Computed values

According to HSE06, an oxygen–tin divacancy in tetragonal rutile SnO2 (charge -1, spin 1/2, about C1 symmetry, nucleus: Sn with 6 O at 2.06 to 2.09 Å, 3.58 Å from the atom with the most spin) (remark: the isotropic part lacks core polarization) has a principal ¹¹⁹Sn hyperfine value (smallest in size) of 20.8 MHz, a principal ¹¹⁹Sn hyperfine value (middle in size) of 22.7 MHz and a principal ¹¹⁹Sn hyperfine value (largest in size) of 23.8 MHz.